dissociation of Ru(acac)2* into Ru(acac)* and acac* on the Ru(10-15) surface, acac: acetylacetonate | harmonic transition-state theory on r²SCAN+rVV10//rev-vdW-DF2 (remark: the same calculation in rev-vdW-DF2 missed its lab check on barriers; the barrier may be too low, as DFT didn't follow the whole path) | log10 of the rate constant of the forward reaction in s⁻¹ at 200 °C: 8.6 | log10 of the rate constant of the forward reaction in s⁻¹ at 300 °C: 9.2 | log10 of the rate constant of the forward reaction in s⁻¹ at 400 °C: 9.7 | 300 °C reverse rate constant per site at unit coverages, log10(k/s⁻¹): 3.9
the reaction Rh(cod)(Cp)* → Rh(cod)* + (Cp)* on Rh(111) precovered with 5.1 O per nm², 1.57 nm² cell, cod: 1,5-cyclooctadiene | harmonic transition-state theory on RPBE//rev-vdW-DF2 (remark: the saddle is mainly another motion than the bond's breaking; may be too fast, as any rise to the separated fragments isn't counted; the reactant is unbound in this method, so this means little) | log10 of the rate constant of the forward reaction in s⁻¹ at 200 °C: 6.0 | log10 of the rate constant of the forward reaction in s⁻¹ at 300 °C: 7.1 | log10 of the rate constant of the forward reaction in s⁻¹ at 400 °C: 7.8